Calculated properties

When HfZr2TiSi4 [Pm] is calculated with WC, the density of states within about 0.2 eV of the Fermi level is 0.284 states/eV per atom.
When NiFe [Fmmm] ([100] axis strained uniaxially by -1%) is calculated with PBEsol, the density of states within about 0.2 eV of the Fermi level is 0.883 states/eV per atom, the spin polarisation near the Fermi level is -45.52 %, the largest spin moment on one atom is 2.583 μB, the energy relative to the unstrained cell is 0.796 meV/atom and the uniaxial stress, positive in tension is -2.624 GPa. Experiment gives unstrained Fe0.5Ni0.5 (alloy, Fm-3m) an ordered moment of 2.6 μB (for Fe, neutron diffraction and magnetometry).